Ca2LaInCu2Se6 [Pm]
functional: PBEsol
average volume per atom: 23.8 Å^3/atom